{"compound": "orthorhombic BaPaOsIr(001) surface", "space_group": "Pmmn, no. 59", "method": "r2SCAN", "electron work function [eV]": 1.94}
{"compound": "Pt2Mo-type MoNi2(031) surface", "space_group": "Immm, no. 71", "system": "spin-unpolarized", "method": "r2SCAN", "electron work function [eV]": 4.80}